Calculated properties

Crystal, Symmetry, Case, Functional, d(B–O) for the 3 closest O neighboring B or its starting site [angstrom], Longitudinal force constant between B and each of the 3 nearest O atoms neighboring it or its starting site [eV/Å²], d(B–O) for the 4th–6th nearest O atoms among those neighbouring B or its original site [angstrom], B–O stretching force constant for the 4th to 6th nearest O among the neighbors of B and of its initial site [eV/Å²]
zinc indium gallium oxide ZnInGaO₄, R3m, "B at the In position, ordered model, neutral, B relaxed off the site, like an interstitial beside a vacancy", r2SCAN, 1.42, 15.7, 3.00, -0.9
B1 MgO, -, "B at the Mg position, charge +1, B relaxed off the site", r2SCAN, 1.41, 18.9, 2.83, -1.6